First-principles data

Q: What does PBE give for Li4Sr in P63/mmc (-1.2% uniaxial strain along [0001])?
A: The mean ε_trans is 0.281 %.

Q: What does PBE give for TiCoIrAl in Pmmm?
A: The crystal density is 9.973 g/cc, the nearest-neighbor distance averaged over all atoms is 2.606 Å, the unit cell dimension a is 3.306 Å, the lattice constant b is 4.031 Å, the c is 4.074 Å and the average Ir-site bond length (12 nearest neighbors) is 2.698 Å.